First-principles data

Calculations on the Cs + Cs system (two neutral atoms in free space) (lowest electronic state found, head-on collision, by centre-of-mass energy) with scalar-relativistic MP2 (remark: not checked against measurements) yield an apsis of the collision at 1 eV of 2.972 angstrom, an apsis of the collision at 3 eV of 2.592 angstrom, an apsis of the collision at 10 eV of 2.178 angstrom, an apsis of the collision at 30 eV of 1.806 angstrom, an apsis of the collision at 100 eV of 1.403 angstrom and an apsis of the collision at 300 eV of 1.057 angstrom.
With r2SCAN+rVV10, we obtain for monoclinic (P21/c) Hf0.5Zr0.5O2 with La on 6.25% of the cation sites, Ti on 3.12% of the cation sites and compensating vacancies on 1.56% of the O sites (stress-free, one quasi-random Zr15Hf14La2TiO63 cell) (remark: not checked against measurements) an energy relative to the polar orthorhombic Pca2_1 phase of -15.7 meV per formula unit.
Calculations on the gas-phase dissociative electron attachment e⁻ + HfCl2(OiPr) → HfCl2⁻ + OiPr with B2GP-PLYP-D3(BJ)//ωB97X-D3(BJ) (remark: not checked against measurements) yield a thermodynamic threshold (T = 0 K) of 4.13 eV.
With PBE0-D3(BJ)//ωB97X-D3(BJ), we obtain for the gas-phase DEA channel CF3OCHF2 + e⁻ → CF3O + CHF2⁻ (parent molecule: difluoromethyl trifluoromethyl ether) (remark: not checked against measurements) a thermodynamic threshold (T = 0 K) of 3.83 eV.